DFT results

Compound & Case & Method & Remark & Result \\
\hline
electron-induced dipolar dissociation of gaseous Ta(GeH$_3$)Cl$_4$ into Cl⁻ and Ta(GeH$_3$)Cl$_3$⁺ & - & PBE0-D3(BJ)//ωB97X-D3(BJ) & not checked against measurements & 0 K thermochemical limit for the reaction 7.44 eV \\
NH$_2$/NH-terminated β-Si$_3$N$_4$(0001) with 6.0 NH$_2$ nm⁻² and 6.0 NH nm⁻² & N atom (in C2H9N2Si; bonded to 2 H and Si) of the adsorbed product of the step N-SiH(NMe2)2* + NH3 → N-SiH(NH2)(NMe2)* + HNMe2 (earlier: SiH(NMe2)3 binds at N-H and loses NMe2 as HNMe2), coverage 0.67 per nm² & HSE06 ΔSCF on r²SCAN+rVV10 geometries & its lab check passed, but had no case like this; the product may have lower forms & N 1s binding energy (referenced to the vacuum level of the adsorbate-free surface, calibrated to one measured line) 402.74 eV; binding energy offset of the nitrogen 1s photoemission peak from the substrate's own peak 2.31 eV \\